Computed values

At the r2SCAN+U level, Co2NaAs3O10 (P-1, #2) shows a total magnetic moment per atom of 0.00 μB per atom. At the r2SCAN level, Be3BrF5 (C2, #5) shows a cell volume per atom of 15.3 Å³ per atom. According to r2SCAN, In2SiH2Te2 (Imm2, #44) has a mass density of 4.46 g/cm3, a ΔE vs. competing phases of 79 meV/atom and an atomization energy per atom of 2.86 eV per atom. At the HSE06 level, CsMnCrSe2 (Cccm) shows a Heyd–Scuseria–Ernzerhof (HSE06) energy gap E_g of 1.93 eV. At the r2SCAN+rVV10 level, TlCuO2 (Cmcm) shows a formation energy from the elements of -0.68 eV per atom. At the an optimally tuned hybrid (PBE-based, with a spin-orbit correction) level, Na2Ba2B10O19H2 (C2, #5) shows a calculated lowest direct band gap minus fundamental band gap from the optimally tuned hybrid of 0.00 eV. According to r2SCAN, Zn2EuP2 (P-3m1, #164) has a mass density of 5.82 g/cm3, a ΔE vs. competing phases of -90 meV/atom, an atomization energy per atom of 3.24 eV per atom and an electronic DOS g(E_F) of 0.13 per eV per atom. At the PBE level, PtSnS (Pca21) shows a total magnetic moment per atom of 0.00 μB per atom.